Formula, System, Theory, Remark, Result
distorted cubic TaN(100) without adsorbates, "surface Ta atom (bonded to 5 N, and to C of the adsorbate; 0.4 Å below the adsorbate-free surface's top heavy atom; one of 2 alike) beside intact adsorbed W(CO)6, adsorbed at an areal density of 0.65/nm²", PBEsol ΔSCF on r²SCAN+rVV10 geometries, "its lab check passed, but had no case like this; the thin slab distorts; the surface is metastable, as it has a lower form; a lower magnetic state wasn't used; the slab is probably too thin, so it may be 0.4 eV off", core-level Ta 4f7/2 binding-energy shift (relative to the substrate's own line) -0.51 eV
glassy Ta2O5, "reaction Ta-O + CH3OH → Ta-OCH3 + H-O of one molecule with one Ta-O bond, single 1.9 Å bond picked for low TS energy, attacked Ta 6-fold coordinated by O, leaving O 2-fold coordinated by Ta, bond angle at that O 130°", PBE0-D3(BJ) on r²SCAN+rVV10 geometries, a learned potential made the glass; the attacked bond doesn't fully break, computed gap of the cell at Γ (at the transition state) 5.50 eV; computed gap of the cell at Γ (in the product) 5.32 eV
aluminum nitride (AlN), "osmium substitutional on aluminum, charge +2, spin 1/2, about Cs symmetry, nucleus: Al with 4 N at 1.85 to 1.98 Å, 2.99 Å from the atom with the most spin, mean of 2 alike", HSE06, the isotropic part lacks core polarization, principal ²⁷Al hyperfine value (smallest in size) 17.8 MHz; principal ²⁷Al hyperfine value (middle in size) 18.4 MHz; principal ²⁷Al hyperfine value (largest in size) 25.6 MHz
magnesia (MgO), "complex of a gallium substitutional on magnesium and a gallium substitutional on magnesium, charge +1, spin 1/2, about C2v symmetry, nucleus: O with 2 Ga at 2.03 to 2.27 Å and 4 Mg at 2.05 to 2.21 Å, 2.27 Å from the atom with the most spin, mean of 2 alike", r²SCAN on HSE06 geometries, this charge is never the stable one; in a test radical the isotropic part was over 25% off the all-electron value, isotropic ¹⁷O hyperfine coupling a -142 MHz; axial ¹⁷O hyperfine coupling b (A∥ = a + 2b) -10.2 MHz